{"formula": "ZrTi2O", "sg": "Cmmm", "case": "neutral Zr vacancy (4-fold site), 32-atom cell, from the pure elements", "xc": "WC", "remark": "doubtful: it includes the strain energy of another functional's geometry", "energy of formation [eV]": 3.7}
{"formula": "FeNiN", "sg": "#123", "case": "neutral antisite Fe on the Ni sublattice (FeNi), 24 atoms per supercell, pure elements as reference", "xc": "DFT-PBE", "energy of formation [eV]": 0.1}
{"formula": "Ga₂AlN₃", "sg": "#156", "case": "neutral antisite Al on the Ga sublattice (AlGa) (site 1 of 4), 48 atoms per supercell, pure elements as reference", "xc": "PET-OMat-S (machine-learned potential)", "energy of formation [eV]": -1.9}
{"formula": "Ca2AsCl", "sg": "P3m1", "case": "neutral Ca vacancy (4-fold site), under +1.5% of biaxial strain in the (0001) plane (on the ordered crystal's own axes), 36-atom cell, from the pure elements", "xc": "PET-OMat-S (machine-learned potential)", "energy of formation [eV]": 4.1}
{"formula": "ordered Ge₂.₅Si₀.₅N₄", "sg": "#216", "case": "neutral Ge vacancy defect (VGe) (4-fold site), 28 atoms per supercell, pure elements as reference", "xc": "PBE+D3(BJ)", "energy of formation [eV]": 8.5}
{"formula": "RhTe₂ (rhodium ditelluride)", "sg": "#205", "case": "neutral antisite Rh on the Te sublattice (RhTe), 24-atom host supercell, Te-rich regime", "xc": "DFT-r2SCAN", "energy of formation [eV]": 3.2}
{"formula": "TiSnGe₂O₈", "sg": "#65", "case": "neutral antisite Sn on the Ge sublattice (SnGe), 24 atoms per supercell, pure elements as reference", "xc": "MACE-MPA-0 (machine-learned potential)", "energy of formation [eV]": 0.1}
{"formula": "Pd5InAs", "sg": "P4/mmm", "case": "neutral In vacancy, 28-atom cell, from the pure elements", "xc": "DFT-PBE", "energy of formation [eV]": 3.1}
{"formula": "HfTi₂GeO₈", "sg": "#21", "case": "neutral O vacancy defect (VO) (next to 1 Hf and 2 Ti), 36 atoms per supercell, pure elements as reference", "xc": "MS2", "remark": "doubtful: it includes the strain energy of another functional's geometry", "energy of formation [eV]": 5.8}
{"formula": "ordered Ge₁.₅Si₁.₅N₄", "sg": "#166", "case": "neutral Si vacancy defect (VSi) (6-fold site), 28 atoms per supercell, pure elements as reference", "xc": "DFT-PBE", "energy of formation [eV]": 9.0}
{"formula": "ordered MoS₀.₅SeTe₀.₅", "sg": "#156", "case": "neutral Se vacancy defect (VSe) (site 1 of 2), 24 atoms per supercell, pure elements as reference", "xc": "MACE-MPA-0+D3(BJ) (machine-learned potential)", "energy of formation [eV]": 2.9}
{"formula": "CdHgBe₃Se₅", "sg": "#44", "case": "neutral antisite Se on the Hg sublattice (SeHg), 50 atoms per supercell, pure elements as reference", "xc": "DFT-PBE", "energy of formation [eV]": 1.3}
{"formula": "trirutile magnesium antimonate", "case": "neutral Mg vacancy defect (VMg), 36 atoms per supercell, pure elements as reference", "xc": "LAK", "remark": "doubtful: it includes the strain energy of another functional's geometry", "energy of formation [eV]": 10.8}
{"formula": "CoNiSi4", "sg": "R-3m", "case": "neutral Ni vacancy, 24-atom cell, from the pure elements", "xc": "PW91", "remark": "doubtful: it includes the strain energy of another functional's geometry", "energy of formation [eV]": 2.5}
{"formula": "PbSiGe₂", "sg": "#31", "case": "neutral Ge vacancy defect (VGe) (next to 1 Pb and 3 Si), 32 atoms per supercell, pure elements as reference", "xc": "DFT-r2SCAN", "energy of formation [eV]": 1.7}
{"formula": "CoNi₄Si₁₀", "sg": "#71", "case": "neutral Si vacancy defect (VSi) (next to 1 Co and 3 Ni), 30 atoms per supercell, pure elements as reference", "xc": "DFT-PBE", "energy of formation [eV]": 1.3}
{"formula": "willemite-II Si3N4", "sg": "I-43d", "case": "neutral N vacancy, 28-atom cell, Si-rich", "xc": "MS2", "remark": "doubtful: it includes the strain energy of another functional's geometry", "energy of formation [eV]": 3.8}
{"formula": "Au₅CuSn₆", "sg": "#148", "case": "neutral N interstitial defect (Nᵢ), 24 atoms per supercell, pure elements as reference", "xc": "optB86b-vdW", "remark": "doubtful: it includes the strain energy of another functional's geometry", "energy of formation [eV]": 1.7}
{"formula": "Ti₃MoSi₄", "sg": "#47", "case": "neutral antisite Mo on the Ti sublattice (MoTi) (site 3 of 3), 32-atom supercell, -1.5% in-plane biaxial strain, (010)-oriented in the ordered crystal's frame, pure-element reservoirs", "xc": "PET-MAD-S 1.6 (machine-learned potential)", "energy of formation [eV]": 1.2}
{"formula": "RbAuIBr₂", "sg": "#2", "case": "neutral antisite Au on the I sublattice (AuI), 30 atoms per supercell, pure elements as reference", "xc": "DFT-PBE", "remark": "doubtful: it includes the strain energy of another functional's geometry", "energy of formation [eV]": 2.0}
{"formula": "Ga₄P₃N", "sg": "#215", "case": "neutral Cu interstitial defect (Cuᵢ), 32 atoms per supercell, pure elements as reference", "xc": "DFT-PBE", "energy of formation [eV]": 1.2}
{"formula": "ScGaAl2O6", "sg": "R3", "case": "neutral Al interstitial, 40-atom cell, from the pure elements", "xc": "RPBE", "remark": "doubtful: it includes the strain energy of another functional's geometry", "energy of formation [eV]": 4.5}
{"formula": "TaMoSSe3", "sg": "P3m1", "case": "neutral Se vacancy (site 1 of 3), 24-atom cell, from the pure elements", "xc": "PBE+D3(BJ)", "energy of formation [eV]": 3.3}
{"formula": "BiSb₃Se₂Te₄", "sg": "#8", "case": "neutral Sb vacancy defect (VSb) (site 3 of 3), 30 atoms per supercell, pure elements as reference", "xc": "PBE+D3(BJ)", "energy of formation [eV]": 2.2}
{"formula": "Ge₅Si", "sg": "#8", "case": "neutral Ge vacancy defect (VGe) (next to 4 Ge), +1% biaxial (001) strain, 30-atom supercell, Si-rich conditions", "xc": "DFT-PBE", "remark": "doubtful: it includes the strain energy of another functional's geometry", "energy of formation [eV]": 2.3}
{"formula": "GeSi₅C₆", "sg": "#156", "case": "neutral antisite C on the Ge sublattice (CGe), 48 atoms per supercell, pure elements as reference", "xc": "MACE-MPA-0 (machine-learned potential)", "energy of formation [eV]": 2.3}
{"formula": "Ni₃Sn", "sg": "#59", "case": "neutral Ni vacancy defect (VNi) (site 2 of 2), 32-atom host supercell, Sn-rich regime", "xc": "DFT-PBEsol", "energy of formation [eV]": 0.5}
{"formula": "Nb4AsP3", "sg": "C2", "case": "neutral As vacancy, 32-atom cell, from the pure elements", "xc": "MACE-MPA-0 (machine-learned potential)", "energy of formation [eV]": 2.7}
{"formula": "HfNbO₄", "sg": "#115", "case": "neutral Li interstitial defect (Liᵢ), 24 atoms per supercell, pure elements as reference", "xc": "r²SCAN+rVV10", "remark": "doubtful: it includes the strain energy of another functional's geometry", "energy of formation [eV]": 0.7}
{"formula": "GaAlO₃", "sg": "#8", "case": "neutral Ga vacancy defect (VGa) (6-fold site), 30 atoms per supercell, pure elements as reference", "xc": "DFT-PBE", "energy of formation [eV]": 9.0}
{"formula": "ordered In₀.₅Ga₀.₅P₀.₇₅Sb₀.₂₅", "sg": "#35", "case": "neutral antisite Sb on the Ga sublattice (SbGa), 32 atoms per supercell, pure elements as reference", "xc": "DFT-PBEsol", "energy of formation [eV]": 1.7}
{"formula": "CoNi3Si8", "sg": "Pmmm", "case": "neutral Ni vacancy (site 1 of 2), 24-atom cell, from the pure elements", "xc": "DFT-PBEsol", "energy of formation [eV]": 2.6}